Calculated properties

Formula & Space group & Case & Functional & Remark & E$_{vac}$ − E$_F$ [eV] \\
\hline
LaSb & P4/mmm & (110) surface, 11.7 Å film & r²SCAN & doubtful & 3.42 \\